DFT results

harmonic transition-state theory on optB88-vdW//rev-vdW-DF2 run on cleavage of adsorbed SiH3Cl to adsorbed SiH2Cl plus adsorbed H on Ni/Si-terminated NiSi(111) precovered to 1.9 dmap per nm², 1.54 nm² cell, dmap: 1-dimethylamino-2-propoxide (remark: the same calculation in rev-vdW-DF2 missed its lab check on clean surfaces' barriers; the layer rearranges into a lower form than its reference; the layer has a lower arrangement that the search missed) finished: log10 kb (s⁻¹ per site, unit coverages) at 300 °C = 3.2
harmonic transition-state theory on RPBE//rev-vdW-DF2 run on SiH4(ads) → SiH3(ads) + H(ads) on Mo3Si(110) (Si termination, Si precoverage 8.9 nm⁻²), surface cell area 1.35 nm² finished: log10 kb (s⁻¹ per site, unit coverages) at 300 °C = 0.8, common logarithm of the reaction probability per molecule striking the surface from the gas at 300 °C = -7.8
harmonic transition-state theory on RPBE//rev-vdW-DF2 run on reaction Ni(tmeda)(C2H5)Cl* → Ni(tmeda)(C2H4)Cl* + H* on Al-terminated Ni2Al3(10-11), tmeda: tetramethylethylenediamine (remark: further bonds break past the saddle) finished: log10 kb (s⁻¹ per site, unit coverages) at 300 °C = 1.5
harmonic transition-state theory on r2SCAN+rVV10//rev-vdW-DF2 run on CH3CH2I* dissociation to CH3CHI* + H* on CO/Mo(110) with 10.7 CO species/nm², surface cell area 1.12 nm² (remark: the same calculation in rev-vdW-DF2 missed its lab check on clean surfaces' barriers; the layer rearranges into a higher form than its reference, and a lower one may exist; an adsorbed state may be short-lived) finished: log10 kb (s⁻¹ per site, unit coverages) at 300 °C = 7.3
harmonic transition-state theory on optB88-vdW//rev-vdW-DF2 run on reaction AlH2(hfac)* → AlH(hfac)* + H* on Cu(111), hfac: hexafluoroacetylacetonate (remark: the same calculation in rev-vdW-DF2 missed its lab check on barriers; the saddle is mainly another motion than the bond's breaking) finished: log10 kb (s⁻¹ per site, unit coverages) at 300 °C = 10.7, common logarithm of the reaction probability per molecule striking the surface from the gas at 300 °C = 0.0
harmonic transition-state theory on r2SCAN+rVV10//rev-vdW-DF2 run on SiHCl3* dissociation into SiHCl2* and Cl* on Si-terminated NbSi2(10-12) with 16.3 preadsorbed F atoms per nm², surface cell area 1.53 nm² (remark: the same calculation in rev-vdW-DF2 missed its lab check on clean surfaces' barriers; the surface itself rearranges; the layer rearranges into a higher form than its reference, and a lower one may exist; an adsorbed state may be short-lived; the layer has a lower arrangement that the search missed; the barrier may be too high, as the path starts above the reactants' lowest state; may include a further rebuilding of the surface) finished: log10 kb (s⁻¹ per site, unit coverages) at 300 °C = -11.5
harmonic transition-state theory on r2SCAN+rVV10//rev-vdW-DF2 run on the reaction Al(EtCp)I* → AlI* + (EtCp)* on Al-terminated NiAl(100) (remark: the same calculation in rev-vdW-DF2 missed its lab check on barriers; the barrier may be far too high, as the path may not begin at the reactant's lowest pose) finished: log10 kb (s⁻¹ per site, unit coverages) at 300 °C = 0.1
harmonic transition-state theory on RPBE//rev-vdW-DF2 run on reaction Si3H8* → SiH3SiH2* + SiH3* on Si-terminated IrSi(011) (axes b < a < c) precovered with 7.6 Si per nm², surface cell area 1.57 nm² finished: log10 kb (s⁻¹ per site, unit coverages) at 300 °C = -2.8, common logarithm of the reaction probability per molecule striking the surface from the gas at 300 °C = -14.1
harmonic transition-state theory on RPBE//rev-vdW-DF2 run on the reaction Ti(CH3)2Cp2* → Ti(cyclo[CCHCHCHCH])(CH3)2(Cp)* + H* on Si-terminated TiSi(210) (axes b < c < a) (remark: an adsorbate's ring lies on the surface, and has nearly left its metal) finished: log10 kb (s⁻¹ per site, unit coverages) at 300 °C = 4.9
harmonic transition-state theory on rev-vdW-DF2 run on HCOOH* → COOH* + H* on acac-precovered Ir(211) (1.6 acac/nm²), 1.82 nm² cell, acac: acetylacetonate (remark: this method missed its lab check on clean surfaces' barriers; the layer has a lower arrangement that the search missed; counts from the reactant's rearranged layer; the top may be too high, as its layer is in a higher form than the reactant's; the search may have missed a lower arrangement of the layer) finished: log10 kb (s⁻¹ per site, unit coverages) at 300 °C = -0.3
harmonic transition-state theory on optB88-vdW//rev-vdW-DF2 run on TaI2(ads) → TaI(ads) + I(ads) on Al3Ta(110) (Al termination, Al precoverage 17.2 nm⁻²), surface cell area 1.4 nm² (remark: the same calculation in rev-vdW-DF2 missed its lab check on clean surfaces' barriers; the surface itself rearranges; an adsorbed state may be short-lived; the products may have a lower form, or attract) finished: log10 kb (s⁻¹ per site, unit coverages) at 300 °C = 12.7
harmonic transition-state theory on r2SCAN+rVV10//rev-vdW-DF2 run on the reaction Si2H6* + Cl* → SiH3SiH2* + HCl* on Si-terminated CoSi2(111) precovered with 9.0 Cl per nm², 1.12 nm² cell (remark: the same calculation in rev-vdW-DF2 missed its lab check on clean surfaces' barriers; the surface itself rearranges; the layer rearranges into a higher form than its reference, and a lower one may exist; an adsorbed state may be short-lived; the barrier may be too high, as the path starts above the reactants' lowest state; may include a further rebuilding of the surface) finished: log10 kb (s⁻¹ per site, unit coverages) at 300 °C = -6.3